First-principles data

r²SCAN+rVV10 run on bare Ge(100), with buckled dimers (p(2×2)), surface Ge atom (bonded to H and 3 Ge; 0.4 Å below the adsorbate-free surface's top heavy atom) beside reacted HI (split into I (on Ge) and H (on Ge)), coverage 0.78 per nm² (remark: other products may be lower) finished: Ge-H bond distance = 1.54 Å, smallest bond length d(Ge–Ge) = 2.46 Å, longest Ge–Ge bond length = 2.51 Å